Simulation summary

Calculations on an O atom (bonded to 1 In, 1 Ga and 1 Zn; 2.41 Å from the defect) at an O vacancy holding two H (charge 0; as two H on metals; the missing O was bonded to 1 In, 1 Ga and 2 Zn; nearest metals Ga at 1.9 Å, Zn at 2.2 Å, In at 2.4 Å, Zn at 2.5 Å and Ga at 3.5 Å) in a-InGaZnO4 model prepared by cooling at 3 K/ps with DFT (r2SCAN) (remark: not checked against measurements; a learned potential made the glass; with the core hole its sign may differ) yield an initial-state O 1s binding-energy shift (relative to its element's mean in the defect-free film) of 0.36 eV and an initial-state O 1s binding-energy shift (relative to the same atom without the defect) of 0.06 eV.